First-principles data

| formula | symmetry | functional | enthalpy of formation [eV/atom] |
|---|---|---|---|
| PCl2Br | P1 | rVV10 | -0.76 |